DFT results

Q: What does DFT (r2SCAN) give for Pbcn-phase HfO2 with Ti substituting 6.25% of the cations (clamped to the polar phase's (001) plane at +1% biaxial strain, in its own lowest orientation, one quasi-random Hf30Ti2O64 cell) (remark: not checked against measurements)?
A: The shortest pseudocubic lattice parameter is 5.061 Å, the bpc (apc ≤ bpc ≤ cpc) is 5.295 Å and the maximum pseudocubic lattice parameter is 5.568 Å.

Q: What does ωB97M-V/SMD//B3LYP-D4 give for the first intermediate in the aqueous cleavage of the Si-Si bond of SiF3-Si(SiH3)2GeH3 (a cluster model of SiGe) by HF (3 further explicit waters, etchant at 1 mol/L, associative path; at this point: adduct)?
A: The Si(central)–Si(leaving) Wiberg index is 0.87, the intrinsic atomic orbital (IAO) charge on the Si center is 1.72 e and the IAO charge on the leaving Si is -0.24 e.

Task: estimate the HISS result for V_O–Cl complex near the a-Al2O3/a-SiO2 interface (0.6 Å into the amorphous Al2O3 from interface 1) (remark: one site in one model; a metastable level in HSE06; includes a wider rearrangement of the stack; its depth differs with its charge; the same calculation in HSE06 missed its lab check).
Answer: ε(+1/0) − E_VBM, a-Al2O3 5.60 eV and ε(0/-1) − E_VBM, a-Al2O3 3.89 eV

Task: estimate the r²SCAN on HSE06 geometries result for the Mg_Ga-Be_Ga complex in gallium nitride (charge -1, spin 1/2, about C1 symmetry).
Answer: total beryllium spin population 0.00 electrons, total gallium spin population -0.02 electrons, total magnesium spin population 0.03 electrons and total nitrogen spin population 1.00 electrons

Task: estimate the PBE0-D3(BJ) on r²SCAN+rVV10 geometries result for the reaction Si-Si + H2S → Si-SH + H-Si of one molecule with one Si-Si bond in hydrogenated amorphous silicon, with 10% H (modelled as H12Si108) (at one 2.36 Å bond picked as typical, with the attacked Si bonded to 4 Si, and the leaving Si to 4 Si at angles of 88°, 102° and 111° to the bond) (remark: barely checked against measurements; a learned potential made the glass; other bonds change too; probably about 0.2 eV too low, to judge by coupled cluster on molecules; includes the molecule's move from another atom, where it may react more easily).
Answer: Ea (from the molecule's lowest state next to the bond) 0.55 eV

Task: estimate the HSE06 ΔSCF on r²SCAN+rVV10 geometries result for a C atom (bonded to H and 2 C) of intact adsorbed acetylacetone (enol) on OH-terminated α-Al2O3(1-102) with terminal and bridging OH densities of 4.1 and 4.1 nm⁻², respectively (coverage 0.82 per nm²) (remark: not checked against measurements; at best metastable, as a reacted form is lower).
Answer: C 1s XPS chemical shift vs. C bonded to H and 2 C in the free acetylacetone (Hacac) molecule -0.27 eV

Task: estimate the dielectric-dependent range-separated hybrid r²SCAN result for free-standing 2H-WS2 monolayer with an adsorbed Re atom (remark: the same atoms are lower as another defect; such values missed their lab check).
Answer: charge-state transition level (+/0) referenced to the VBM 1.43 eV, charge-state transition level (+/0) under the CBM 1.50 eV, (+1/0) transition level referenced to vacuum -5.00 eV, charge-state transition level (0/−) referenced to the VBM 2.15 eV, charge-state transition level (0/−) under the CBM 0.77 eV and (0/-1) transition level referenced to vacuum -4.28 eV

Task: estimate the DFT (r2SCAN) result for an additional O atom in a-Cu50Zr50 (mean over cells) (remark: not checked against measurements; a learned potential made the glass).
Answer: zero-point correction to the activation energy of permeation (from triplet O2 gas) 0.01 eV

Task: estimate the harmonic transition-state theory on rev-vdW-DF2 result for bond scission in SiF4* yielding SiF3* + F* on Si-terminated HfSi(210) (axes chosen so that b < c < a) (remark: this method missed its lab check on barriers; DFT didn't follow the whole path).
Answer: log10 kf(200 °C) in s⁻¹ 10.5, log10 kf(300 °C) in s⁻¹ 10.8, log10 kf(400 °C) in s⁻¹ 10.9, log10 of the reverse rate constant in s⁻¹ at 300 °C, per site at unit coverages 2.0 and log10 of the reactive sticking coefficient at 300 °C -1.5

Q: What does RPBE//rev-vdW-DF2 give for the reaction Ir(C2H4)2(Cp)* → Ir(C2H4)(Cp)* + C2H4* on Ir(111) precovered with 1.9 (Cp) per nm² (1.61 nm² cell) (remark: the layer has a lower arrangement that the search missed; the barrier may be too high, as the path starts above the reactants' lowest state; it binds differently on the clean surface; the clean surface's value is doubtful)?
A: The difference in gas-referenced transition-state energy between the covered and clean surfaces (covered − clean) is 0.92 eV.

Q: What does RPBE give for the H_i-Se_S complex in 2H-molybdenum disulfide (P63/mmc) (2H polytype, at the measured lattice, charge -1, Cs symmetry, local vibrational mode: the highest of 3, mainly a stretch of S-H) (remark: rough, as the stretch pulls hard on its neighbours)?
A: The harmonic vibrational wavenumber is 1599 cm^-1.

Q: What does transition-state theory on RPBE//r²SCAN+rVV10 give for the ligand transfer F* + CH3COOH → CH3COO* + HF, which hands CH3COO to a top Zr atom (originally bonded to 6 F) on β-ZrF4(100) surface (1.54 nm² cell) (remark: r2SCAN+rVV10 missed its lab check on barriers; a lower path may exist; the products lie above the transition state)?
A: The log10 of the rate per empty site in s⁻¹ for gas-phase reactant at 1 Torr crossing the barrier at 350 °C is -9.5, the log10 of the kinetic constant in s⁻¹ for the adsorbed molecule passing over the barrier at 150 °C is -6.4, the log10 of the kinetic constant in s⁻¹ for the adsorbed molecule passing over the barrier at 250 °C is -2.7 and the log10 of the kinetic constant in s⁻¹ for the adsorbed molecule passing over the barrier at 350 °C is -0.3.

Task: estimate the transition-state theory on ωB97M-V//r²SCAN+rVV10 result for the reaction PH3(g) → PH2* + H* (dissociative adsorption; PH2 goes to the Ga atom and H to the Bi atom) at two bonded surface atoms (bare Ga and bare Bi) on clean GaAs(110) surface (1.35 nm² cell) (remark: r2SCAN+rVV10 missed its lab check on barriers; a higher saddle may lie on the way).
Answer: base-10 logarithm of the per-site rate (s⁻¹, per free site) of barrier crossing from the gas at 1 Torr and 400 °C -5.5, base-10 logarithm of the per-site rate (s⁻¹, per free site) of barrier crossing from the gas at 1 Torr and 550 °C -3.9, base-10 logarithm of the per-site rate (s⁻¹, per free site) of barrier crossing from the gas at 1 Torr and 700 °C -2.8, log10[k(400 °C)/s⁻¹], starting from the adsorbed state -0.2, log10[k(550 °C)/s⁻¹], starting from the adsorbed state 2.2 and log10[k(700 °C)/s⁻¹], starting from the adsorbed state 3.9

Q: What does r²SCAN+rVV10 give for free-standing SnO2 in the rutile structure (P42/mnm, (110) slab, thickness = 2 cation layers) (bare) (remark: not checked against measurements)?
A: The mean cation–O bond length for 2-coordinate O at the surface is 1.97 Å, the mean net Bader charge of surface O coordinated to 2 metal atoms is -1.20 e, the mean cation–O bond length for 3-coordinate O at the surface is 2.09 Å and the mean net Bader charge of surface O coordinated to 3 metal atoms is -1.28 e.

Q: What does RPBE//rev-vdW-DF2 give for boron-assisted abstraction MoO2I2* + B* → MoO2I* + BI* on Mo(321) precovered with 16.2 B per nm² (1.11 nm² cell) (remark: the search may have missed a lower arrangement of the layer; the clean surface's value is doubtful)?
A: The difference in gas-referenced transition-state energy between the covered and clean surfaces (covered − clean) is 3.40 eV.

Task: estimate the PBEsol on r²SCAN+rVV10 geometries result for a wurtzite-phase Al0.67Sc0.33N (0001) layer between two grounded Ti-terminated TiN (111) contacts (8 cation planes thick, ordered alloy with zigzag chains of the rarer cation, rock-salt TiN strained to fit the film, abrupt single-domain model, polarized from bottom to top, with one added N atom in the layer of cation plane 3 from the bottom, one per 55 Å², neutral cell) (remark: not checked against measurements; the electrode is strained by up to 5.6%).
Answer: defect formation energy of the additional N, from N2 at 0 K, without corrections 1.97 eV

Task: estimate the rev-vdW-DF2 result for the band of the Si-Cl stretch of Cl bonded to Si (one mode per cell) at the reacting site after the step O-H* + SiMe3Cl → O-SiMe2Cl* + CH4 on a-SiO2 (4.1 OH/nm²) (1.5 nm² cell) (remark: one small patch, and a learned potential made the glass; the product may have lower forms).
Answer: d_avg of the bonds involved in the stretching mode 2.114 Å

Task: estimate the rev-vdW-DF2//r²SCAN+rVV10 result for the hydroxylated (010) face of beta-Ga2O3, bearing 5.8 terminal and 5.8 bridging OH per square nanometer, onto which 4.4 HF per square nanometer have been adsorbed (1.37 nm² cell) (remark: a lower structure may exist; the starting surface has a lower form).
Answer: vacuum level shift relative to the unmodified surface, referenced to the electrostatic potential deep in the slab 0.11 eV

Q: What does hybrid DFT (HSE06) give for the V_Si-Bi_Si complex in silicon (in its lowest form at each charge) (remark: the spin is unsure; it may have changed its form)?
A: The formation energy shift for q = 0 under -2% in-plane biaxial strain on (001), energetically preferred orientation is -414 meV.

Q: What does DD-r²SCAN give for the point defect Ge_P in indium phosphide (net spin 1 μB at charge 0 and 0 μB at charge -1) (remark: such values missed their lab check)?
A: The ħΩ (charge 0, 0/-1 configuration coordinate) is 13 meV, the Franck–Condon shift dFC in charge state -1, from the geometry of charge state 0 is 0.19 eV, the Huang-Rhys parameter for charge state -1, from the relaxed geometry of charge state 0 is 10, the ħΩ (charge -1, 0/-1 configuration coordinate) is 17 meV and the 0 K emission peak width (FWHM) for capture of a CBM electron by the 0 charge state is 0.16 eV.

Q: What does rev-vdW-DF2 give for the reaction Al(CH3)2F* → Al(CH3)F* + CH3* on Al-terminated D0₂₃-ZrAl3(110) (remark: this method puts whole depositions too far uphill)?
A: The ΔEr (each adsorbed species calculated separately) is -0.02 eV.

Q: What does r²SCAN+rVV10 give for Fe/Cu(110) (single adatom) (remark: this method missed its lab check on barriers; the adatom is metastable, as it's lower once it enters or rearranges the surface)?
A: The hopping diffusion barrier E_hop along the lowest-barrier direction is 0.402 eV and the second-lowest directional hopping barrier for surface diffusion is 1.519 eV.

Q: What does rev-vdW-DF2 give for CH2CHNCCH2 on the mixed cobalt/silicon-terminated CoSi2 (110) surface (remark: this method missed its lab check; the surface itself rearranges)?
A: The chemisorption or physisorption energy (negative if bound) is -2.99 eV and the ΔEf (vs. CH4(g), NH3(g), H2(g)) is 4.06 eV.

Q: What does r²SCAN on HSE06 geometries give for the Zn_In-Ge_In complex in bixbyite indium oxide (Ia-3) (charge +1, spin 1/2, on the In site with 6 O at a mean 2.18 Å and the In site with 6 O at a mean 2.19 Å, about C1 symmetry, nucleus: In with 6 O at 2.11 to 2.27 Å, 2.27 Å from the atom with the most spin) (remark: a lower, rearranged state exists; the isotropic part lacks core polarization)?
A: The isotropic part of the ¹¹⁵In hyperfine interaction is -89.4 MHz and the axial hyperfine parameter b for indium-115 (with A∥ = a + 2b) is -0.95 MHz.